Simulation summary

Se₂S (space group C2, #5) / PBE+D3(BJ) / K0: 22 GPa